DFT results

When Mg5PdAl in P4/mmm is calculated with r²SCAN, the D(E) averaged from about 0.2 eV below to about 0.2 eV above EF is 0.316 states/eV per atom.